tetragonal Mn6GaGe (P4/mmm, no. 123) (biaxially strained by +2% in the (100) plane) was studied in HSEsol, where its theoretical VBM–CBM gap equals 0.00 eV.
Ca2CoAu3 (C2/m) was studied in PBEsol+SOC, where its theoretical VBM–CBM gap equals 0.00 eV.
wurtzite InSb (P63mc) (+2.4% uniaxial strain along [0001], other dimensions held) was studied in HSE12s, where its theoretical VBM–CBM gap equals 0.20 eV. As measured, unstrained InSb (sphalerite, F-43m) has a band gap of 0.17 eV (300 K, direct).
Within DD-RSH-CAM, triclinic C3H6Cl6Si3 (P-1, no. 2) is found to have a theoretical VBM–CBM gap of 8.81 eV.
trigonal ZnBeSeTe (P3m1, no. 156) was studied in r2SCAN, where its theoretical VBM–CBM gap equals 1.67 eV.
tetragonal Al5MoRh4 (P4/mmm, no. 123) was studied in PBEsol+DMFT, where its theoretical VBM–CBM gap equals 0.00 eV.
trigonal CaSn2Te3 (P-3m1, no. 164) ((0001) in-plane biaxial strain of +2%, no out-of-plane cell relaxation) was studied in r2SCAN, where its theoretical VBM–CBM gap equals 0.85 eV.
tetragonal Ti4CoAu3 (P4/mmm, no. 123) was studied in v2-sregTM, where its theoretical VBM–CBM gap equals 0.00 eV.
Within GLLB-SC, trigonal Be4CdS5 (P3m1, no. 156) is found to have a theoretical VBM–CBM gap of 2.25 eV.
Within BLYP, HfV2N (Cmmm) is found to have a theoretical VBM–CBM gap of 0.00 eV.
hexagonal MoSe2 (P-6m2, no. 187) (under 4 GPa) was studied in DD-PBE0, where its theoretical VBM–CBM gap equals 1.01 eV. Experiment gives MoSe2 (P63/mmc) at ambient pressure a band gap of 1.09 eV (indirect).
Within PBEsol, cubic perovskite TlMnCl3 (Pm-3m, no. 221) is found to have a theoretical VBM–CBM gap of 2.21 eV.
trigonal Ba2CaScTi2O9 (P-3m1, no. 164) was studied in HSEsol, where its theoretical VBM–CBM gap equals 0.00 eV.
Within PBEsol, tetragonal RhCo6Pt (P4/mmm, no. 123) (biaxially strained by -1.5% in the (100) plane) is found to have a theoretical VBM–CBM gap of 0.00 eV.
TiSn2NbSe8 (P3m1) was studied in M06-SX, where its theoretical VBM–CBM gap equals 0.00 eV.
Within optB88-vdW, tetragonal GaBSb2 (P-4m2, no. 115) is found to have a theoretical VBM–CBM gap of 0.00 eV.
Ti3RuCoCu (I4/mmm) (+1.5% biaxial strain in the (001) plane) was studied in PBEsol, where its theoretical VBM–CBM gap equals 0.00 eV.
ilmenite LiNbO3 (+0.75% uniaxial deformation along [1-100]) was studied in r2SCAN, where its theoretical VBM–CBM gap equals 4.36 eV. Experimentally, unstrained LiNbO3 (R3c) has an optical gap of 3.68 eV (direct, stoichiometric composition).
Within B3LYP, orthorhombic Mg2Zn3S2Se3 (Imm2, no. 44) is found to have a theoretical VBM–CBM gap of 3.13 eV.
Within HSE06, tetragonal Al2AsBi (I-42d, no. 122) is found to have a theoretical VBM–CBM gap of 1.32 eV.
Within HSE06, tetragonal IrAlO4 (I4_1md, no. 109) (under 10 GPa) is found to have a theoretical VBM–CBM gap of 0.00 eV.
tetragonal Mn8Ge (I4/mmm, no. 139) ((001) in-plane biaxial strain of +1.6%, no out-of-plane cell relaxation) was studied in HSEsol, where its theoretical VBM–CBM gap equals 0.00 eV.
Al3N2As (Cmc21) (+2.25% biaxial strain in the (001) plane, other dimensions held) was studied in TM, where its theoretical VBM–CBM gap equals 1.75 eV.
Within HSE06+D3(BJ), monoclinic C2H6Mg (P2_1/c, no. 14) (lattice fixed to that of C2H6Zn) is found to have a theoretical VBM–CBM gap of 3.74 eV.
Ag3AlGa2S6 (P31c) was studied in HSE06, where its theoretical VBM–CBM gap equals 2.11 eV.
trigonal Mo3CoNi2Si3 (P3m1, no. 156) was studied in r2SCAN, where its theoretical VBM–CBM gap equals 0.00 eV.
Within HSE06, orthorhombic AlVO4 (Cmcm, no. 63) is found to have a theoretical VBM–CBM gap of 4.83 eV.
orthorhombic Y3NbO7 (Cmcm, no. 63) (biaxially strained by +1.6% in the (001) plane) was studied in PBE0, where its theoretical VBM–CBM gap equals 5.22 eV.
monoclinic In3Al3As4Bi2 (Cm, no. 8) was studied in HSE06, where its theoretical VBM–CBM gap equals 0.00 eV.
hexagonal NbMoIr6 (P-6m2, no. 187) (+1.6% uniaxial deformation along [1-100]) was studied in revTPSS, where its theoretical VBM–CBM gap equals 0.00 eV.
Within HSE06, triclinic ordered Ta1.5Nb0.5O3 (P-1, no. 2) (+2.4% uniaxial deformation along [100]) is found to have a theoretical VBM–CBM gap of 0.91 eV.
hexagonal LaPdGa (P-6m2, no. 187) was studied in r2SCAN, where its theoretical VBM–CBM gap equals 0.00 eV.